Relaxed structures from a DFT study of the reaction Si3H8* → SiH3SiHSiH3* + H* on Si-terminated NbSi2(10-12) precovered with 5.2 I per nm²

They can include metastable forms and reference structures, such as a clean host or a free molecule. Learned potentials proposed many of the starting structures, and made any amorphous part.

A slab (I8Nb27Si60), relaxed in rev-vdW-DF2 with the first 45 atoms held:
95
Lattice="14.3393 0 0 -4.658 10.7008 0 0 0 27.5" pbc="T T F"
Si 10.837 1.617 6
Si 6.56 2.243 6.037
Si -0.275 5.184 6
Si 9.787 5.81 6.037
Si 2.952 8.751 6
Si -1.325 9.377 6.037
Si 13.782 0.504 6.487
Si 2.67 4.071 6.487
Si 5.897 7.638 6.487
Nb 8.364 0.541 6.881
Si 4.105 1.081 6.863
Nb 11.592 4.108 6.881
Si 7.332 4.648 6.863
Nb 0.479 7.674 6.881
Si 10.559 8.215 6.863
Nb 0.284 2.986 7.313
Nb 3.511 6.553 7.313
Nb 6.738 10.12 7.313
Nb 1.702 0.082 7.744
Nb 4.929 3.648 7.744
Nb 8.156 7.215 7.744
Si 9.119 3.031 7.763
Si -1.993 6.598 7.763
Si 1.234 10.165 7.763
Si 12.238 1.901 8.138
Si 1.126 5.468 8.138
Si 4.353 9.035 8.138
Si 6.803 2.023 8.588
Si 2.526 2.649 8.626
Si 10.03 5.59 8.588
Si 5.753 6.216 8.626
Si -1.082 9.157 8.588
Si 8.981 9.783 8.626
Si 9.748 0.911 9.076
Si -1.364 4.478 9.076
Si 1.863 8.045 9.076
Nb 4.331 0.947 9.47
Si 0.071 1.487 9.451
Nb 7.558 4.514 9.47
Si 3.298 5.054 9.451
Nb 10.785 8.081 9.47
Si 6.525 8.621 9.451
Nb 10.589 3.393 9.901
Nb -0.523 6.96 9.901
Nb 2.704 10.526 9.901
Nb 12.016 0.5 10.284
Si 5.096 3.428 10.335
Nb 0.901 4.068 10.286
Si 8.318 7 10.332
Nb 4.122 7.639 10.286
Si -2.787 10.568 10.329
Si 8.22 2.294 10.705
Si 11.454 5.863 10.708
Si 0.331 9.438 10.7
Si 12.838 3.07 11.155
Si 5.914 5.978 11.244
Si 1.72 6.636 11.153
Si 4.955 10.213 11.156
Si 2.684 2.407 11.262
Si 9.146 9.552 11.255
Si 5.709 1.292 11.755
Si 8.957 4.871 11.762
Si -2.147 8.447 11.751
Nb 0.278 1.389 11.997
Nb 3.501 4.954 12.002
Nb 6.726 8.534 12.002
Si 2.563 8.987 12.139
Si 10.471 1.861 12.187
Si -0.627 5.428 12.191
Nb 3.377 0.186 12.431
Nb 9.809 7.341 12.441
Nb 6.58 3.768 12.456
Nb 7.985 0.819 12.805
Nb 11.236 4.384 12.846
Nb 0.133 7.989 12.846
Si 12.256 0.35 12.912
Si 1.171 3.911 12.911
Si 4.377 7.513 12.902
Si 4.234 2.749 13.117
Si 7.448 6.332 13.106
Si -3.657 9.901 13.127
Si 8.911 3.103 13.544
Si -2.193 6.69 13.518
Si 1.163 10.309 13.627
Si -1.101 2.886 13.736
Si 2.132 6.504 13.738
Si 5.219 9.972 13.762
I 6.392 5.129 15.114
I 9.588 8.658 15.114
I 3.427 1.413 15.169
I 10.193 4.036 15.572
I -0.965 7.621 15.559
I -0.598 2.259 16.15
I 2.548 5.812 16.151
I 5.629 9.389 16.202
